Computed values

Task: estimate the PET-OMat-S (machine-learned potential) result for YAuSi (P6_3/mmc, No. 194).
Answer: single-crystal elastic constant C44 46.89 GPa, Voigt-Reuss-Hill Poisson ratio ν_VRH 0.286, aggregate compressional wave velocity V_P 4.298 km/s, transverse acoustic velocity v_T in polycrystalline form 2.353 km/s and Θ_D (elastic) 284.4 K

Q: What does optB88-vdW give for CaPbTl2Se2Br2 (R3m, No. 160)?
A: The electron effective mass is 0.55 m₀.

Q: What does r²SCAN+D3(BJ) give for Se (selenium) (R-3m, No. 166) (under 4 GPa pressure)?
A: The change in cell volume is -10.59 %.

Task: estimate the GGA-PBEsol result for RbBrCl2 (R-3m, No. 166) ((0001) biaxial strain, ε = -2%).
Answer: calculated E_g^dir 2.536 eV

Q: What does rVV10 give for C2H5N11O2 (P-1, No. 2) (under 4.5 GPa pressure) (remark: doubtful)?
A: The electron effective mass is 6.72 m₀.

Task: estimate the r2SCAN meta-GGA result for ScTiO3 (Pmn2_1, No. 31).
Answer: V/N 9.8 Å³ per atom

Task: estimate the GGA-PBEsol result for BaSr2Ti3O9 (P-3m1, No. 164) ((0001) biaxial strain, ε = +1.6%).
Answer: electron effective mass 0.56 m₀

Q: What does SG4 give for C4Br2F6Te (C2/c) (on the lattice of C4Cl2F6Te)?
A: The electron effective mass is 3.69 m₀.

Task: estimate the r2SCAN meta-GGA result for MgMn2B2 (I4/mmm, No. 139) (remark: doubtful: it relaxed to a cell whose proportions differ from the given one's by over 8%).
Answer: single-crystal elastic constant C13 95.09 GPa, single-crystal elastic constant C33 326.0 GPa, single-crystal elastic constant C44 89.37 GPa, maximum spin magnetic moment on a single atom 2.272 μ_B and Voigt-Reuss-Hill Poisson ratio ν_VRH 0.251

Q: What does SevenNet-0 (machine-learned potential) give for GdPtPO (P4/nmm, No. 129) (remark: doubtful: it relaxed to a cell whose proportions differ from the given one's by over 8%)?
A: The formation enthalpy is -1.83 eV per atom.

Q: What does GGA-PBEsol give for In2Ga3Al2Sb7 (R3m, No. 160)?
A: The V/N is 30.4 Å³ per atom.

Task: estimate the GGA-PBEsol result for Fe3InSn2 (P6/mmm, No. 191).
Answer: net magnetization 0.00 μB per atom